HSE06 + spin-orbit coupling gives holes in Al2SbAs (I-42d) a maximum PF/τ at 300 K with a Seebeck coefficient of at least 100 μV/K in magnitude of 6.8 ×10¹⁰ W/(m K² s) and a maximum PF/τ at 600 K with a Seebeck coefficient of at least 100 μV/K in magnitude of 25 ×10¹⁰ W/(m K² s).
r²SCAN + spin-orbit coupling predicts that electron carriers in AgCuHgGeSe4 (I-4) (remark: The undoped crystal's own electrons and holes change the coefficient by 10 μV/K or more up to 10¹⁸ per cm³ at 300 K, up to 10¹⁹ at 600 K and up to 10¹⁹ at 900 K, and the second set's often at heavier doping and lower temperature too. Those values hang on the gap, and on giving electrons and holes the same relaxation time. r2SCAN can close a real gap) has a maximum PF/τ at 600 K with a Seebeck coefficient of at least 100 μV/K in magnitude of 9.6 ×10¹⁰ W/(m K² s).